DFT results

tetragonal PdNiAu2 [No. 123] / EAM (force field) (remark: without LO-TO splitting) / highest zone-center phonon frequency 199 cm-1
monoclinic AgGaAsBr [No. 9] / SevenNet-0 (machine-learned potential) (remark: without LO-TO splitting) / highest zone-center phonon frequency 239 cm-1
tetragonal ScV4N5 [No. 123] / PBE (remark: without LO-TO splitting) / highest zone-center phonon frequency 745 cm-1
orthorhombic PdNi [No. 59] / EAM (force field) (remark: without LO-TO splitting) / highest zone-center phonon frequency 254 cm-1
NiCuAl [Imm2] / PBE (remark: without LO-TO splitting) / highest zone-center phonon frequency 298 cm-1
monoclinic PdNiSi2 [No. 11] / MACE-MPA-0 (machine-learned potential) (remark: without LO-TO splitting) / highest zone-center phonon frequency 352 cm-1
tetragonal LaY3P4 [No. 139] / MACE-MPA-0 (machine-learned potential) (remark: without LO-TO splitting) / highest zone-center phonon frequency 269 cm-1
tetragonal Fe2CoNi [No. 123] / PET-OMat-S (machine-learned potential) (remark: without LO-TO splitting) / highest zone-center phonon frequency 253 cm-1